DFT results

LDA run on La2Zr2GeO9 (C2/m), neutral Zr-on-La antisite (14-fold site), 28-atom cell, from the pure elements (remark: doubtful: it includes the strain energy of another functional's geometry) finished: defect formation energy = 3.27 eV
PBEsol run on AlGa2Zr (I-4m2), neutral antisite zirconium on the aluminum sublattice (Zr_Al), vs. pure elements, 36 atoms/cell finished: defect formation energy = 1.00 eV
r²SCAN run on Bi2Mn2Ra (I4/mmm), neutral radium vacancy (V_Ra), vs. pure elements, 25 atoms/cell (remark: doubtful: it includes the strain energy of another functional's geometry) finished: defect formation energy = 3.05 eV
MACE-MPA-0 (machine-learned potential) run on CdZn5O6 (P31m), neutral Cd-on-Zn antisite (site 2 of 2), 36-atom cell, from the pure elements finished: defect formation energy = 0.93 eV
SevenNet-l3i5 (machine-learned potential) run on Cs2IrO6Pd (P-3m1), neutral oxygen vacancy (V_O), vs. pure elements, 30 atoms/cell (remark: not the ground state) finished: defect formation energy = 0.95 eV
r²SCAN+rVV10 run on ordered In0.4Ga0.6P (C2), neutral phosphorus vacancy (V_P) (site 1 of 3), vs. pure elements, 30 atoms/cell finished: defect formation energy = 3.27 eV
r²SCAN run on CuGaPt2 (I4/mmm), neutral antisite copper on the platinum sublattice (Cu_Pt), vs. pure elements, 32 atoms/cell finished: defect formation energy = 0.75 eV
r²SCAN+SOC run on AgCuLaZn3 (P-6m2), neutral copper vacancy (V_Cu), vs. pure elements, 36 atoms/cell (remark: doubtful: it includes the strain energy of another functional's geometry) finished: defect formation energy = 0.69 eV
r²SCAN+SOC run on IrPtGe (F-43m), neutral Pt interstitial, 24-atom cell, from the pure elements finished: defect formation energy = 2.35 eV
PBEsol run on HfIr2Zn (Fm-3m), neutral zinc vacancy (V_Zn), vs. pure elements, 32 atoms/cell finished: defect formation energy = 2.49 eV
PBEsol run on Cu7Ge (Fm-3m), neutral Ge-on-Cu antisite (next to 12 Cu), 32-atom cell, Ge-rich (remark: doubtful) finished: defect formation energy = -0.03 eV
PBEsol run on PtNiCu6 (C2/m), neutral Pt-on-Cu antisite (next to 8 Cu, 1 Ni and 3 Pt), 32-atom cell, from the pure elements finished: defect formation energy = 0.08 eV
PBEsol run on Al7As4Sb3 (Cm), neutral As-on-Sb antisite (site 3 of 3), 28-atom cell, from the pure elements finished: defect formation energy = -0.63 eV
r²SCAN run on Ba2Zn4InGe3 (P-4m2), neutral Zn vacancy (site 1 of 3), 30-atom cell, from the pure elements finished: defect formation energy = 0.92 eV
PET-MAD-S 1.6 (machine-learned potential) run on Ag2CuMg (I-4m2), neutral magnesium vacancy (V_Mg), vs. pure elements, 36 atoms/cell finished: defect formation energy = 1.58 eV
r²SCAN run on Ge4N3Sc10 (I4/mmm), neutral nitrogen vacancy (V_N) (site 2 of 2), vs. pure elements, 34 atoms/cell finished: defect formation energy = 4.69 eV
SCAN+rVV10 run on W2MoSiC4 (P3m1), neutral C vacancy (next to 3 Mo and 1 W), 32-atom cell, from the pure elements (remark: doubtful: it includes the strain energy of another functional's geometry) finished: defect formation energy = 0.25 eV
HSE06 run on ordered Mg0.375Cd0.375Zn0.25O (C2/m), neutral oxygen vacancy (V_O) (site 3 of 4), vs. pure elements, 32 atoms/cell finished: defect formation energy = 3.80 eV
LDA run on In2La6NO (Fm-3m), neutral carbon interstitial defect (C_i), vs. pure elements, 40 atoms/cell (remark: doubtful: it includes the strain energy of another functional's geometry) finished: defect formation energy = 1.04 eV
r²SCAN run on ordered CdS0.6Te0.4 (Cm), neutral antisite cadmium on the tellurium sublattice (Cd_Te) (site 1 of 2), vs. pure elements, 30 atoms/cell finished: defect formation energy = 2.84 eV
PBEsol run on Al4PAs3 (Pm), neutral P vacancy, 32-atom cell, from the pure elements finished: defect formation energy = 4.09 eV
PBEsol run on ordered CuIn0.5Al0.5S0.5Se1.5 (P1), neutral xenon interstitial defect (Xe_i), vs. pure elements, 40 atoms/cell finished: defect formation energy = 4.19 eV
r²SCAN run on Cu5NiPt2 (Pmmm), neutral antisite copper on the platinum sublattice (Cu_Pt), vs. pure elements, 32 atoms/cell finished: defect formation energy = 0.52 eV
r²SCAN run on ordered ScTe0.5Se0.5 (R-3m), neutral tellurium vacancy (V_Te), vs. pure elements, 28 atoms/cell finished: defect formation energy = 3.59 eV